First-principles data

| compound | case | method | remark | result |
|---|---|---|---|---|
| bare wurtzite ZnO(10-10) | surface O atom (bonded to 3 Zn, and to Si of the adsorbate; 0.2 Å above the adsorbate-free surface's top heavy atom) beside the adsorbed product of the step SiH2(NEt2)2 → SiH2(NEt2)* + NEt2*, coverage 0.75 per nm² | HSE06 ΔSCF on r2SCAN+rVV10 geometries | its lab check passed, but had no case like this; the product may have lower forms | O 1s binding energy (referenced to the vacuum level of the adsorbate-free surface, calibrated to one measured line) 536.80 eV; ΔEB(O 1s) relative to the substrate line 1.42 eV |
| hydroxylated α-Al2O3(0001), with 15.3 bridging OH per nm² | surface O atom (bonded to H and 2 Al, and to Fe of the adsorbate; donating 2 H bonds to O; 0.1 Å above the adsorbate-free surface's top heavy atom) beside the adsorbed product of the step Fe(CO)5 → Fe(CO)4* + CO, coverage 0.73 per nm² | r2SCAN ΔSCF on r2SCAN+rVV10 geometries | its lab check passed, but had no case like this; the product may have lower forms; less sure, as electrons probably drifted into a level that the hole pulls down | O 1s binding energy (referenced to the vacuum level of the adsorbate-free surface, calibrated to one measured line) 535.89 eV; ΔEB(O 1s) relative to the substrate line 1.65 eV; core-hole screening contribution to the O 1s BE shift relative to the substrate signal 0.22 eV |
| α-cristobalite SiO2(101) with 4.9 Q³ silanols/nm² | surface O atom (bonded to H and Si, and to B of the adsorbate; donating an H bond to O; 0.1 Å below the adsorbate-free surface's top heavy atom) beside intact adsorbed BI3, adsorbed at a surface density of 0.61 × 10¹⁴ per cm² | r2SCAN ΔSCF on r2SCAN+rVV10 geometries | its lab check passed, but had no case like this | O 1s binding energy (referenced to the vacuum level of the adsorbate-free surface, calibrated to one measured line) 540.27 eV; ΔEB(O 1s) relative to the substrate line 2.30 eV; O 1s core-level shift excluding final-state screening, relative to the same line of the substrate 2.53 eV; core-hole screening contribution to the O 1s BE shift relative to the substrate signal -0.23 eV |
| hydroxylated anatase TiO2(001) at a terminal OH coverage of 4.7 nm⁻² | surface O atom (bonded to H and Ti, and to Zr of the adsorbate; 0.4 Å above the adsorbate-free surface's top heavy atom) beside intact adsorbed ZrCl4, adsorbed at a surface density of 0.78 × 10¹⁴ per cm² | PBEsol ΔSCF on r2SCAN+rVV10 geometries | its lab check passed, but had no case like this; the real surface's full reconstruction is left out | O 1s binding energy (referenced to the vacuum level of the adsorbate-free surface, calibrated to one measured line) 537.26 eV; ΔEB(O 1s) relative to the substrate line 1.58 eV |
| fluorinated monoclinic HfO2(001) surface with 7.6 bridging F atoms per nm² | surface O atom (bonded to 2 Hf, and to O of the adsorbate; level with the adsorbate-free surface's top heavy atom) beside adsorbed atomic O, adsorbed at a surface density of 0.95 × 10¹⁴ per cm² | r2SCAN ΔSCF on r2SCAN+rVV10 geometries | its lab check passed, but had no case like this; one of several forms of this termination; the surface is metastable, as it has a lower form; less sure, as electrons probably drifted into a level that the hole pulls down | O 1s binding energy (referenced to the vacuum level of the adsorbate-free surface, calibrated to one measured line) 538.29 eV; ΔEB(O 1s) relative to the substrate line 1.85 eV; core-hole screening contribution to the O 1s BE shift relative to the substrate signal 0.43 eV |
| β-Si3N4(0001) surface with 6.0 OH and 6.0 NH groups per nm² | surface O atom (bonded to Si, and to Zr of the adsorbate; accepting 2 H bonds from N; 0.2 Å above the adsorbate-free surface's top heavy atom) beside reacted ZrCp(NMe2)3 (turned into C11H24N3Zr (with H from the slab, on O)), adsorbed at a surface density of 0.67 × 10¹⁴ per cm² | r2SCAN ΔSCF on r2SCAN+rVV10 geometries | its lab check passed, but had no case like this; the surface is metastable, as it has a lower form; other products may be lower | O 1s binding energy (referenced to the vacuum level of the adsorbate-free surface, calibrated to one measured line) 535.69 eV |
| hydroxylated (-111) face of monoclinic-phase ZrO2 bearing 4.5 bridging OH groups per square nanometer | O atom (bonded to C, and to Zr of the surface) of intact adsorbed EtCOOH, adsorbed at a surface density of 0.75 × 10¹⁴ per cm² | PBEsol ΔSCF on r2SCAN+rVV10 geometries | its lab check passed, but had no case like this; at best metastable, as a reacted form is lower; a bond of the surface opens | O 1s binding energy (referenced to the vacuum level of the adsorbate-free surface, calibrated to one measured line) 536.81 eV; ΔEB(O 1s) relative to the substrate line 1.98 eV |
| bare (110)-oriented tungsten surface | O atom (bonded to C and Si, and to 2 W of the surface) of intact adsorbed Si(OEt)4, adsorbed at a surface density of 0.88 × 10¹⁴ per cm² | RPBE ΔSCF on r2SCAN+rVV10 geometries | its lab check passed, but had no case like this; partly dissociated, with a bond stretched by over 18%; at best metastable, as a reacted form is lower | EB(O 1s) (EF = 0, calibrated to one experimental line) 532.19 eV |